DFT results

According to PBEsol, SrOs₂O₆ in P3̄1m (+1.5% isotropic strain within the (0001) plane) has a lowest Γ-point phonon frequency excluding acoustic modes (imaginary reported as negative) of 103.0 cm-1.
According to N12, BaCa₂S₃ in Immm has a lowest Γ-point phonon frequency excluding acoustic modes (imaginary reported as negative) of 89.30 cm-1.
At the SOGGA level, W₂RuPt in P4/mmm shows a heat of formation of -0.2 eV/atom.
At the SevenNet-0 (machine-learned potential) level, Nb3Mo3Ge2Si in P-62m shows a c44 of 46.97 GPa, a Hill-averaged Poisson ratio of 0.396, a longitudinal wave velocity of the polycrystalline aggregate of 5.032 km s⁻¹, a transverse sound velocity vt of the polycrystalline aggregate of 2.085 km s⁻¹ and an elastic-constant Debye temperature TD of 277.6 K.
At the rVV10 level, MnTeF in P3m1 (remark: not the ground state; without LO-TO splitting) shows a highest Γ-point phonon frequency of 255 cm-1.
At the vdW-DF2 level, Ni₆FeSb in Cmmm shows a magnetic moment per atom of 0.5 Bohr magnetons per atom.
According to PBEsol, LiTl₂AlCl₆ in Fm3̄m has a direction-averaged optical dielectric constant of 4.045, a polarization-averaged long-wavelength refractive index of 2.011, a birefringence Δn (ne − no) of 0.000 and a lowest Γ-point phonon frequency excluding acoustic modes (imaginary reported as negative) of -26.00 cm-1.
According to OFR2, WTaGe₂Si₂ in Amm2 has an average volume per atom of 15 A^3/atom.
At the rSCAN level, TiCu₃ in Fm3̄m shows a density of states within about 0.2 eV of the Fermi energy of 0.722 states/eV per atom and a mean Fermi velocity ⟨vF⟩ of 3.444 10⁵ m/s.
At the rVV10 level, NbBSe in R3̄m (remark: without LO-TO splitting) shows a highest Γ-point phonon frequency of 624 cm-1.
At the SCAN level, MgNi2P2 in I4/mmm shows a calculated band gap of 0.0 eV.
According to r2SCAN+SOC, Rb2ZnF6 in Fm-3m has a heat of formation of -2.2 eV/atom.